Calculated properties

With TPSS, we obtain for LiBi (P4/mmm) a density of states within about 0.2 eV of the Fermi level of 0.322 states/eV per atom and a mean Fermi velocity of 13.65 10⁵ m/s.